Computed values

intermetallic CaSn4 (Cmcm)
functional: r²SCAN
calcium 3d density of states at the Fermi energy per eV per calcium atom: 0.32
tin 5s density of states at the Fermi energy per eV per tin atom: 0.086
tin 5p density of states at the Fermi energy per eV per tin atom: 0.41